When a neutral Cu vacancy in cubic AuCu4Zr (F-43m, no. 216) (cell size N_atoms = 24) is calculated with DFT-HSE06, the density of states within about 0.4 eV of the Fermi energy is 0.323 states/eV per atom.